Calculated properties

r²SCAN predicts that KBaGdMo3O12 (C2) has an E_form of -2.67 eV per atom.
r²SCAN predicts that SrSc2Zn9 (R-3m) has a bare intraband plasma frequency ħω_p of 4.23 eV, a minimum unscreened plasma energy over polarizations of 3.82 eV, a lowest plasmon energy ħω_pl of 12.04 eV, a Q_LSP (−ε′/ε″) at 633 nm of 0.46, a solar-weighted absorptance of an optically thick sample of 36 % and a T_lum (film thickness 10 nm) of 37 %.
r²SCAN gives VRhGa (P-62m) an electric field gradient (EFG) Vzz at vanadium nuclei of 3.82 ×10²¹ V/m², an asymmetry parameter of the electric field gradient at V of 0.50, an unsigned quadrupole coupling constant (QCC) of V of 4.81 MHz, a frequency of the uppermost V NQR line of 1.00 MHz, an electric field gradient (EFG) Vzz at gallium nuclei of 8.21 ×10²¹ V/m² and an asymmetry parameter of the electric field gradient at Ga of 0.13.
r²SCAN gives Sc3Ni8Sn (P3m1) a Drude plasma frequency of 1.79 eV, a root mean square (RMS) electron velocity on the Fermi surface of 1.63 ×10⁵ m/s, a product of electrical resistivity ρ and carrier mean free path λ of 27.8 ×10⁻¹⁶ Ω m², a lowest Drude plasma frequency of 1.69 eV, a largest intraband plasma frequency of 1.83 eV and a ρ × λ (best axis) of 26.1 ×10⁻¹⁶ Ω m².